Calculated properties

orthorhombic ZnErCsTe3 [Cmcm, #63] was studied in r2SCAN+rVV10 shifted to the HSE06 gap, where its refractive index extrapolated to infinite wavelength equals 2.53, its electronic part of the relative permittivity (ε_el) equals 6.39, its refractive index n (λ = 589 nm) equals 2.80, its long-wavelength refractive-index anisotropy equals 0.170, its birefringence at 589 nm equals 0.303 and its photon energy at which the direct absorption coefficient reaches 1 μm⁻¹ equals 2.32 eV.

Within r2SCAN+rVV10 shifted to the HSE06 gap, triclinic C14H11N3O2S [P-1, #2] is found to have a refractive index extrapolated to infinite wavelength of 1.87, an electronic part of the relative permittivity (ε_el) of 3.50, a refractive index n (λ = 589 nm) of 1.95, a long-wavelength refractive-index anisotropy of 0.416, a birefringence at 589 nm of 0.504 and a V_d of 12.

tetragonal Mo2BiAgO8 [I-4, #82] was studied in r2SCAN shifted to the HSE06 gap+SOC, where its refractive index extrapolated to infinite wavelength equals 2.37, its electronic part of the relative permittivity (ε_el) equals 5.61, its refractive index n (λ = 589 nm) equals 2.49, its long-wavelength refractive-index anisotropy equals 0.106, its birefringence at 589 nm equals 0.137 and its V_d equals 14.

BaVN2 [Cmce] was studied in r2SCAN shifted to the HSE06 gap, where its refractive index extrapolated to infinite wavelength equals 3.21, its electronic part of the relative permittivity (ε_el) equals 10.3, its refractive index n (λ = 589 nm) equals 3.07, its long-wavelength refractive-index anisotropy equals 0.732, its birefringence at 589 nm equals 2.160 and its photon energy at which the direct absorption coefficient reaches 1 μm⁻¹ equals 1.32 eV.